{"compound": "Au2 Ca1 Pd5", "space_group": "I4/mmm", "method": "r²SCAN", "optical absorption per unit volume of a small spherical particle in water between 400 and 700 nm [μm²/μm³]": 21, "optical absorption per unit volume of a small spherical particle in water between 700 and 1350 nm [μm²/μm³]": 5.9}
{"compound": "Mo1 Pt2 V1", "space_group": "P4/mmm", "method": "r²SCAN", "optical absorption per unit volume of a small spherical particle in water between 400 and 700 nm [μm²/μm³]": 8.4, "optical absorption per unit volume of a small spherical particle in water between 700 and 1350 nm [μm²/μm³]": 3.2}